DFT results

Calculations on a Ga-on-Mn substitution (Ga_Mn) in Cu3Au-type Pt₃Mn (1-in-8 replacement) with DFT (LDA) yield a substitution energy of -0.82 eV. With vdW-DF3-opt2, we obtain for the (100) surface of Zn2ZrF8 (space group C2/m) (9.4 Å film) an IP of 8.56 eV. With DFT-PBEsol, we obtain for Zr₃B₄ (100) (space group Immm) (8.0 Å thick film) an E_vac − EF of 3.49 eV. Calculations on Ca3Pt2Au (space group Cmmm) with AM05 yield a density of states within about 0.2 eV of the Fermi energy of 0.296 states/eV per atom.